Simulation summary

| Formula | Symmetry | System | Functional | Energy of formation [eV per atom] |
|---|---|---|---|---|
| InF (indium monofluoride) | P4/nmm, #129 | spin-restricted | r²SCAN+U+rVV10 | -1.86 |
| CsSnCl3 | R3m | - | r²SCAN+rVV10 | -1.70 |